Computed values

HSE06 predicts that oxygen-site sulfur complexed with an oxygen-site vacancy (SO–VO) in monoclinic hafnia (remark: S_O–v_O(+8) is lower with its parts further apart; S_O–v_O(+8) has rearranged away from the named sites; S_O–v_O(+8) may not be converged; the host may rearrange around S_O–v_O(+8); a level of S_O–v_O may be missing; shallow levels aren't counted) has a highest stable charge state of 8 e.